Calculated properties

## monoclinic ZrO₂ in P2₁/c, #14, vacancy–niobium defect pair (v_O–Nb_Zr), charge 0, spin 1/2, on the O site with 4 Zr at a mean 2.21 Å, about C1 symmetry, nucleus: Zr with 6 O at 2.04 to 2.25 Å, 3.46 Å from the atom with the most spin
HSE results
remark: not checked against measurements
CQ(⁹¹Zr): -42.2 MHz
η_EFG: 0.10

## zircon-type ZrSiO₄, yttrium–phosphorus defect pair (Y_Zr–P_Si), charge +1, spin 1/2, about Cs symmetry, nucleus: Zr with 8 O at 2.06 to 2.28 Å, 2.28 Å from the atom with the most spin
DD-PBE0 on HSE06 geometries results
CQ(⁹¹Zr): -25.1 MHz
integrated spin magnetization in the atom's Voronoi volume: -0.009 electrons